tetragonal PtPdSi (I-4m2)
functional: SevenNet-l3i5 (machine-learned potential)
remark: doubtful
aggregate compressional wave velocity V_P: 4.678 km/s
S-wave velocity of the polycrystalline material: 1.774 km/s
θ_D from elastic constants: 239.3 K

triclinic SbI3Cl3F5 (P1)
functional: PBE+D3(BJ)
mean atomic volume: 27 Å³ per atom